Calculated properties

crystal & system & functional & remark & thermodynamic charge transition level ε(+1/0) above the valence-band maximum of bixbyite In2O3 [eV] & transition level below conduction band of bixbyite In2O3 (+1/0) [eV] & Et − Ev (+1/0), a-Al2O3 [eV] & Ec − E(+1/0), amorphous Al2O3 [eV] \\
\hline
O_i near the a-Al2O3/bixbyite In2O3(001) interface & distance to interface 2 = 1.9 Å, in a-Al2O3, local coordination 2 Al + 1 In at q = +2, 4 Al at q = -2 & hybrid DFT (HSE06) & one site in one model; the defect moves or rebonds away from this site; its depth differs with its charge; this method missed its lab check & 1.06 & 1.54 & 0.67 & 4.77 \\